compound; symmetry; method; remark; ΔH_mix relative to Sc3MnRu2 (P4/mmm) and Hf3MnRu2 (P4/mmm) [meV atom⁻¹]
Hf5ScMn2Ru4; I4/mmm; r2SCAN meta-GGA; doubtful: it includes the strain energy of another functional's geometry; 12.03
Hf3Sc3Mn2Ru4; #139; vdW-DF2; doubtful: it includes the strain energy of another functional's geometry; 2.845